Formula, Symmetry, System, measured, Functional, Remark, Result
ordered Sc0.6In0.4N, Immm, -, -, PET-OMat-S (machine-learned potential), -, volume per atom 12 Å^3/atom
Sb4Se3Te3, Cm, -, -, HSE06@PBE, doubtful: a single step from semilocal orbitals may not be sound here, calculated minimum direct energy gap 0.197 eV
ordered Sn0.1Si0.4Ge0.5, Cm, "V_Ge× (site 3 of 5), 30-atom cell, from the pure elements", -, r²SCAN, doubtful: it includes the strain energy of another functional's geometry, E_form 2.7 eV
ScAlTa2O8, Imm2, "F substituting for O (site 1 of 4), 1 in 24", -, RPBE, doubtful: it includes the strain energy of another functional's geometry, substitutional energy 0.7 eV
VSnSeS3, -, sheet, -, GGA-PBEsol, -, average nearest-neighbor distance 2.394 Å; thickness d from the bottommost to the topmost atom 2.887 Å; a 3.442 Å; length of lattice vector b 6.331 Å; mean Se–neighbor distance (3 nearest neighbors) 2.603 Å; mean S–neighbor distance (3 nearest neighbors) 2.473 Å
ordered In0.75Ga0.25Te0.5Se0.5, Cm, "2D slab, 1 layer", -, HSE, -, calculated band gap E_g 2.0 eV
LaBC, I4mm, "Ca substituting for La, 1 in 8", -, PET-MAD-S 1.6 (machine-learned potential), -, substitutional energy 1.5 eV
ordered SnS0.5Se1.5, Pm, -, -, PBE+D3(BJ), -, average interlayer distance d 5.954 Å
MgGaAlSe4 (magnesium gallium aluminum selenide), I-4, "Ga_Al×, 35-atom cell, from the pure elements", -, r²SCAN, doubtful: it includes the strain energy of another functional's geometry, E_form 0.8 eV
CaAl2Si2-type BaCd2As2, P-3m1, "(10-11)-oriented surface, 6.9 Å film", -, r²SCAN, -, average nearest-neighbor distance 2.744 Å; film thickness measured between the outermost atomic centers 6.466 Å; minimum atomic pair distance r_min 2.588 Å
theta-Al2O3, C2/m, -, "Al2O3 (hR10, R-3c): band gap = 8.7 eV (ceramic, >99% purity)", LDA, -, calculated minimum direct energy gap 4.815 eV
antifluorite Be2B, Fm-3m, "Al substituting for Be, 1 in 32", -, GGA-PBEsol, -, density of states within about 0.4 eV of the Fermi energy 0.255 states/eV per atom
Ga3Se2S, Cm, "2D slab, 2 layers", -, PBEsol+D3(BJ), doubtful, E_vac − E_CBM 4.2 eV
Ga2AlP2Sb, P3m1, "(11-20)-oriented surface, 4.1 Å film", -, GGA-PBE, -, surface energy 0.4 J m⁻²
zinc-blende InSb, F-43m, "(110) surface, 9.2 Å film", -, rev-vdW-DF2, doubtful: it includes the strain energy of another functional's geometry, surface energy 0.5 J m⁻²
MgP2TiS6, C2, "2D slab, 1 layer", -, PBE+rVV10L, not the ground state; doubtful: the smearing may have much effect on the result, density of states at the Fermi level 0.284 states/eV per atom; spin polarisation near the Fermi level 46.25 %; largest single-site spin moment (m_max) 1.293 Bohr magnetons